DFT (r2SCAN) run on In2O3 (amorphous), In atom (bonded to 5 O at 2.07 to 2.23 Å), quenched, defect-free, sample ID 6 (remark: such values missed their lab check, which had only other elements; a learned potential made the glass; the sign means little, as η is near 1) finished: ¹¹⁵In quadrupole coupling C_Q (eQV_zz/h) = 228 MHz, asymmetry η_Q of the quadrupole coupling tensor = 0.91
DFT (r2SCAN) run on non-crystalline In–Ga–Zn oxide with [In]:[Ga]:[Zn] = 5:1:6, Ga atom (bonded to 4 O; 2.89 Å from the defect) at interstitial H (charge +1; as a hydroxyl; nearest metals In at 2.6 Å, Zn at 2.7 Å, In at 2.8 Å, In at 2.8 Å and Ga at 2.9 Å) (remark: such values missed their lab check; a learned potential made the glass; the sign means little, as η is near 1) finished: C_Q(⁷¹Ga) = 11.2 MHz, asymmetry η_Q of the quadrupole coupling tensor = 0.90
HSE06 + transition-state theory with a kT/h prefactor run on Si dangling bond with three Si back-bonds in the near-interface region of Si(001) covered by HfO2, 0.6 Å into the Si from interface 1, the upper (001) face of Si against HfO2, total charge 0, reaction: Si-H + NH3 → Si-NH2 + H2 (remark: one path at one site in one model; the bonds that change differ from those named; not checked against measurements) finished: common logarithm of the forward rate coefficient in s⁻¹, with zero-point correction, at 125 °C = 9.9, common logarithm of the forward rate coefficient in s⁻¹, with zero-point correction, at 400 °C = 11.3, decadic logarithm of the ZPVE-corrected rate constant of the reverse reaction in s⁻¹ at 125 °C = 5.8, decadic logarithm of the ZPVE-corrected rate constant of the reverse reaction in s⁻¹ at 400 °C = 8.9
HISS run on defect complex of an oxygen vacancy and an added nitrogen atom near the a-Al2O3/a-InGaZnO4 heterointerface, d_int = 1.4 Å (in a-Al2O3, from interface #2) (remark: one site in one model; the passivant doesn't stay bonded at the defect; includes a wider rearrangement of the stack; an unsure charge correction; the same calculation in HSE06 missed its lab check) finished: thermodynamic transition level ε(+5/+4) relative to the valence band maximum of amorphous InGaZnO4 = 1.71 eV, thermodynamic transition level ε(+4/0) relative to the valence band maximum of amorphous InGaZnO4 = 2.21 eV
DFT (r2SCAN) run on cubic zinc-blende GaN with 25% of the cations substituted by Mg and 8.33% by Mo, zero pressure, one Ga32Mg12Mo4N48 SQS (remark: not checked against measurements) finished: lattice parameter a = 4.574 Å
optB88-vdW//rev-vdW-DF2 run on SiHCl3(ads) → SiHCl2(ads) + Cl(ads) on tetragonal MoSi2(112) (Si termination, Cl precoverage 8.1 nm⁻²), simulation cell of 1.24 nm² in the surface plane (remark: the same calculation in rev-vdW-DF2 missed its lab check on clean surfaces' barriers; the layer has a lower arrangement that the search missed; the surface itself rearranges; the layer rearranges into a higher form than its reference, and a lower one may exist; may include a further rebuilding of the surface) finished: E_TS − E(gas-phase reactant) = 2.23 eV
DFT (LDA) run on antipolar o-ZrO2 (Pbca) containing 6.25% La and 6.25% Sc on a cation basis plus compensating V_O on 3.12% of the O sublattice, zero pressure, one Zr28La2Sc2O62 SQS (remark: not checked against measurements) finished: pseudocubic lattice parameter, shortest axis = 5.004 Å, intermediate pseudocubic lattice constant = 5.079 Å, longest edge of the pseudocubic cell = 5.222 Å
PBEsol on r2SCAN geometries run on AuAl2 in No. 225, Ag impurity, element-rich limits at μ_i = μ_i(pure element) or where a vacancy formation energy reaches zero, other compounds neglected (remark: the same calculation in r2SCAN missed its lab check) finished: equilibrium activation energy Q for diffusion via Al vacancies in the Au-rich limit, measured from its lowest-energy site = 2.10 eV, equilibrium E_a for Al-vacancy-assisted diffusion from the ground-state site, Al-rich = 3.82 eV